[PBEsol] La2OS2 (Pnma, No. 62): lattice parameter along the a axis = 15.62 angstrom, unit-cell parameter b = 4.053 angstrom, cell length c = 7.041 angstrom, crystallographic density Dx = 5.333 g/cc, mean NN distance = 2.554 angstrom, closest atom–atom distance = 2.346 angstrom